First-principles data

Crystal & Symmetry & Case & Theory & Remark & Result \\
\hline
wz-GaN:Sc (16.7 at.% of cations) with Sc in unbroken [0001] columns & - & stress-free, Ga40Sc8N48 cell, single domain & r²SCAN+rVV10 & not checked against measurements & elastic constant C11 319 GPa; elastic constant C12 143 GPa; elastic constant C13 113 GPa; elastic constant C33 321 GPa; elastic constant C44 86 GPa \\
gas-phase dissociation Co(CO)(NO)(SMe2) → Co(NO)(SMe2) + CO & - & - & PBE0-D3(BJ)//ωB97X-D3(BJ) & not checked against measurements & dissociation energy at 0 K 1.66 eV \\
the fourth transition state in the aqueous cleavage of the Si-N bond of Si(NHSiH3)2F-NHSiH3 (a cluster model of silicon nitride) by NH3 & - & 3 further explicit waters, etchant at 1 mol/L, associative path; at this point: Si-N breaks & B3LYP-D4/C-PCM & - & silicon–nitrogen separation along the bond to the leaving group 2.628 Å; magnitude of the imaginary vibrational frequency 108 cm⁻¹ \\
Zn–As pair (neutral atoms, isolated) & - & lowest electronic state found, relative to the separate atoms & scalar-relativistic LDA & not checked against measurements & two-body interaction energy at 1.2 Å separation 38.46 eV; two-body interaction energy at 1.3 Å separation 24.06 eV; two-body interaction energy at 1.4 Å separation 14.90 eV; two-body interaction energy at 1.5 Å separation 8.975 eV; two-body interaction energy at 1.6 Å separation 5.137 eV; two-body interaction energy at 1.8 Å separation 1.112 eV \\
β-gallium oxide & - & Cr-on-Ga substitution (Cr_Ga), on the Ga site with 4 O neighbours at a mean 1.84 Å, net spin 1 μB at charge +2 and 2 μB at charge +1, in a metastable form at charge +1 & r2SCAN & the host also self-traps holes; such energies were too low in their lab check & vertical valence-band-to-defect transition energy, initial charge +2 1.72 eV \\
gas-phase unimolecular decomposition of the SnH3(CF3) cation to the SnH3 cation and neutral CF3 & - & - & ωB97M-V//ωB97X-D3(BJ) & not checked against measurements & E_diss at 0 K 0.56 eV \\
hydrogenated amorphous silicon carbide (SiC:H) with 42% H (modelled as Si40C44H60) & - & reaction Si-CH3 + HF → Si-F + CH4 of one molecule with one Si-CH3 bond, at one 1.89 Å bond picked for a low product, with the attacked Si bonded to 4 C, and the leaving C to 3 H and 1 Si at angles of 104°, 109° and 122° to the bond & rev-vdW-DF2 on r²SCAN+rVV10 geometries & not checked against measurements; the glass is a bond-switching model & energy of the pre-reaction complex relative to the gas-phase molecule and the bare glass -0.38 eV \\
overlayer of NH2 on the Si-terminated hexagonal MoSi2(10-11) surface & - & 1.07 nm² cell & r²SCAN+rVV10//rev-vdW-DF2 & not checked against measurements; the surface itself rearranges & ΔEf per adsorbate at 7.5 nm^-2 vs. NH3(g) and H2(g), mean -0.91 eV; ΔEf per adsorbate at 9.4 nm^-2 vs. NH3(g) and H2(g), mean -0.82 eV; ΔEf per adsorbate at 11.2 nm^-2 vs. NH3(g) and H2(g), mean -0.77 eV; ΔEf per adsorbate at 12.2 nm^-2 vs. NH3(g) and H2(g), mean -0.71 eV; ΔEf per adsorbate at 13.1 nm^-2 vs. NH3(g) and H2(g), mean -0.60 eV \\
second transition state in the aqueous cleavage of the Ge-O bond of Ge(OH)3-OH by F⁻ & - & 3 further explicit waters, etchant at 1 mol/L, associative path; at this point: 2 H transfers & B3LYP-D4/C-PCM & - & germanium–oxygen separation along the bond to the leaving group 1.987 Å; magnitude of the imaginary vibrational frequency 918 cm⁻¹ \\
layered hexagonal (held flat) AlN with Sc on 16.7% of the cation sites & - & clamped to the wurtzite phase's (0001) plane at -2% biaxial strain, one quasi-random Al40Sc8N48 cell & PBEsol & not checked against measurements & a-axis lattice parameter 3.123 Å; unit-cell edge c 4.536 Å \\
an isolated pair of neutral H and La atoms & - & lowest electronic state found, classical scattering by the repulsive part of the potential, by centre-of-mass energy & scalar-relativistic Hartree-Fock & not checked against measurements & σMT(E = 100 eV) 1.40 Å²; σMT(E = 300 eV) 0.629 Å²; σMT(E = 1000 eV) 0.225 Å²; σMT(E = 3000 eV) 0.0740 Å² \\
aqueous conversion of [TeO2(OH)]⁻ (trigonal pyramidal, singlet) to [TeO(OH)3]⁻ (seesaw, singlet) & - & balanced by liquid water & LC-ωPBE-D3(BJ)/SMD//B3LYP-D4 with no outer waters & not checked against measurements & standard Gibbs free energy change at 25 °C 14.6 kJ/mol \\
Ru & P63/mmc & interstitial C, most stable site, C next to 6 Ru, C taken from diamond & r2SCAN & this method missed its lab check on heats of solution & solution energy E_sol excluding zero-point energy 1.64 eV \\
amorphous In-Ga-Zn oxide (In:Ga:Zn = 3:1:2) & - & H atom (neighbours Zn at 1.72 Å (which has 4 O), Zn at 1.89 Å (5 O); nearest O at 2.04 and 2.38 Å) with the most spin in its sphere at interstitial H (charge 0; as H on metal; nearest metals Zn at 1.7 Å, Zn at 1.9 Å, Zn at 2.7 Å, In at 3.0 Å and Zn at 3.1 Å) & LAK on r²SCAN geometries & a learned potential made the glass; the structure isn't a minimum in HSE06; this form is never the stable one in HSE06 & A_iso(¹H) 834 MHz; ¹H HFCC (smallest-magnitude principal component) 831 MHz; principal value of A(¹H) with the second-largest magnitude 833 MHz; principal hyperfine parameter Aii of ¹H (largest in magnitude) 838 MHz \\
*C2H2 → *CHC + *H on the Ni/Si-terminated NiSi(111) facet & - & - & harmonic transition-state theory on r²SCAN+rVV10//rev-vdW-DF2 & the same calculation in rev-vdW-DF2 missed its lab check on barriers & log₁₀ of the forward rate constant kf (s⁻¹) at 200 °C -6.0; log₁₀ of the forward rate constant kf (s⁻¹) at 300 °C -2.6; log₁₀ of the forward rate constant kf (s⁻¹) at 400 °C -0.2; common logarithm of the rate constant of the back reaction in s⁻¹ per site, at 300 °C and unit coverages 2.8; common logarithm of the reaction probability per molecule striking the surface from the gas at 300 °C 0.0 \\
interstitial Cu at the Σ13 (510)[001] symmetric tilt grain boundary in diamond-cubic Si & - & charge 0, one solute atom per 1.51 nm² & DD-PBE0 & not checked against measurements; its electronic state is unsure & minimum segregation energy over all sites, relative to an interstitial site in bulk Si (negative if bound) -0.46 eV \\
zircon-type hafnium silicate & - & migration of the Na interstitial, path: the lowest for long-range travel along one line, charge +1 & r2SCAN & not checked against measurements & migration barrier 0.17 eV; volume of migration, defined as +∂Em/∂p 0.5 Å3; strain derivative of the migration barrier for biaxial strain in the (001) plane (tensile positive) -26 meV/%; strain derivative of the migration barrier for uniaxial stress along [100] (tensile strain positive) -12 meV/% \\
clean Mo(110) surface & - & reaction HfCp(NMe2)3 → Hf(NMe2)3* + C5H5* (HfCp(NMe2)3 = (cyclopentadienyl)tris(dimethylamido)hafnium), 1.12 nm² cell, gas at 10 Pa & transition-state theory on optB88-vdW//r²SCAN+rVV10 & r2SCAN+rVV10 missed its lab check on sticking probabilities; a higher saddle may lie on the way; crowded by its periodic images; the saddle covers only part of the step; with estimated vibrations & log10 of the net rate per site in s⁻¹ at 150 °C, ignoring competing reactions 3.0; log10 of the net rate per site in s⁻¹ at 250 °C, ignoring competing reactions 4.0; log10 of the net rate per site in s⁻¹ at 350 °C, ignoring competing reactions 3.9; log10 of the net rate per site in s⁻¹ at 450 °C, ignoring competing reactions 3.5 \\
a-SiO2 with an OH site density of 4.1 sites/nm² & - & reaction OH* + BuPO3H2 → O2P(OH)Bu* + H2O (BuPO3H2 = butylphosphonic acid), 1.45 nm² cell, gas at 10 Pa & transition-state theory on HSE06-D3(BJ)//r²SCAN+rVV10 & not checked against measurements; one patch of a glass that a learned potential made; the slab has a lower form & Ea,des of the gaseous product at 250 °C (Arrhenius) 0.28 eV; 250 °C desorption rate constant of the gaseous product, as log10(k/s⁻¹) 12.9 \\
hexagonal SiC (silicon carbide) & P63mc & 4H polytype, in compression along [10-10], other stresses relaxed & r2SCAN & - & relative volume change at 19% compressive strain -11.3 %; relative volume change at 20% compressive strain -11.6 % \\
polar orthorhombic (Pca21) ZrO2 with Ca on 3.12% of the cation sites and compensating vacancies on 1.56% of the O sites & - & clamped to the polar phase's (001) plane at -3% biaxial strain, in its own lowest orientation, one quasi-random Zr31CaO63 cell & r²SCAN+rVV10 & not checked against measurements & smallest pseudocubic lattice constant 4.913 Å; intermediate-length cell edge in the pseudocubic setting 5.115 Å; max(apc, bpc, cpc) 5.334 Å \\
gas-phase dissociative electron attachment e⁻ + Si(iBu)F2 → Si(iBu)F + F⁻ & - & - & PBE0-D3(BJ)//ωB97X-D3(BJ) & not checked against measurements & thermochemical threshold Eth(0 K) 1.99 eV \\
m-ZrO2 (space group P21/c) with substitutional La at 6.25% and Si at 3.12% of cation sites plus charge-compensating vacancies at 1.56% of O sites & - & stress-free, one quasi-random Zr29La2SiO63 cell & r²SCAN+rVV10 & not checked against measurements; the monoclinic phase is strongly distorted & energy relative to the polar orthorhombic Pca2_1 phase -14.8 meV per formula unit \\
gaseous YCl3(SMe2)⁺ & - & doublet, cation of: trichloro(dimethyl sulfide)yttrium & ωB97X-D3(BJ) & - & largest chlorine–yttrium–sulfur bond angle 79 degrees \\
bixbyite In2O3 exposing an adsorbate-free (111) plane & - & surface In atom (bonded to 5 O, and to O of the adsorbate; 1.3 Å below the adsorbate-free surface's top heavy atom; one of 2 alike) beside reacted MoO2Cl2 (split into ClMoO2 (on In and O) and Cl (on In)), coverage 0.56 per nm² & PBEsol ΔSCF on r²SCAN+rVV10 geometries & its lab check passed, but had no case like this; other products may be lower & EB(In 3d5/2) − EB(substrate In 3d5/2) 0.12 eV \\
non-crystalline In-Ga oxide of metal composition In:Ga = 1:5 & - & Ga atom (bonded to 5 O; to 4 O without the defect; 2.39 Å from the defect) at interstitial H (charge -1; as a hydroxyl; nearest metals Ga at 2.4 Å, Ga at 2.7 Å, In at 2.7 Å, Ga at 2.9 Å and Ga at 3.6 Å) & LAK on r²SCAN geometries & such values missed their lab check; a learned potential made the glass; metals trap two of the electrons, and in HSE06 such forms are almost never as stable as charge +1; includes a lasting rearrangement of the glass & C_Q(⁷¹Ga) -8.1 MHz \\
antimony cluster (n = 5) on a bare TiN(100) substrate & - & unreacted with the surface & PBEsol & the same calculation in r2SCAN+rVV10 missed its lab check & energy of the heaped or upright form less the flat-lying form 0.42 eV \\
Ti substituting for Zr in free-standing monolayer 1T-ZrSe2 & - & - & HSE06 & not checked against measurements & formation energy when neutral (from hcp Ti and hcp Zr) 0.98 eV \\
Σ17 (223)[1-10] symmetric tilt grain boundary in fluorite CoSi2 & - & - & r2SCAN & may include another fault beside the boundary; a lower structure may exist; may depend on the cell's size; the boundary is a wide layer & largest interstitial void radius, measured to the nearest nucleus 2.31 Å \\
vacant O site in amorphous In–Ga–Zn oxide (In:Ga:Zn = 2:1:3) & - & 162-atom sample no. 1 & HSE06 + transition-state theory with r²SCAN prefactors & a learned potential made the glass; not checked against measurements; corrected for the glass's own relaxation & base-10 logarithm of the defect diffusivity in cm²/s at 100 °C in the +2 charge state -25.7; base-10 logarithm of the defect diffusivity in cm²/s at 200 °C in the +2 charge state -20.6; base-10 logarithm of the defect diffusivity in cm²/s at 300 °C in the +2 charge state -17.3; base-10 logarithm of the defect diffusivity in cm²/s at 400 °C in the +2 charge state -15.0 \\
O vacancy near the amorphous Al2O3/amorphous SiO2 interface & - & 5.9 Å into the amorphous SiO2 from interface 1, at a site bonded to 2 Si & HSE06 & one site in one model; one charge is only metastable; not converged with the cell's size; this method missed its lab check & Franck–Condon (vertical) transition level from charge -1 to 0, above Ev of a-Al2O3 4.06 eV; reorganization energy in the final charge state, q = -1 → 0 1.46 eV; mass-weighted displacement ΔQ between charge states 0 and -1 5.0 amu^½ Å \\
a-InGaZnO4 (cooling rate 270 K/ps) & - & Zn atom (bonded to 4 O; to 3 O without the defect; 3.68 Å from the defect) at interstitial H (charge -1; as a hydroxyl; nearest metals Zn at 2.4 Å, Ga at 2.4 Å, Ga at 2.8 Å, Ga at 3.4 Å and Ga at 3.6 Å) & r2SCAN & not checked against measurements; a learned potential made the glass; metals trap two of the electrons, and in HSE06 such forms are almost never as stable as charge +1; includes a lasting rearrangement of the glass; without the cell's charged background, about 0.2 eV higher per unit of positive charge; with the core hole its sign may differ & Zn 1s XPS binding energy shift (initial-state approximation) referenced to the mean of all Zn sites in the defect-free film 0.59 eV; initial-state ΔBE(Zn 1s) vs. the same atom without the defect 0.33 eV \\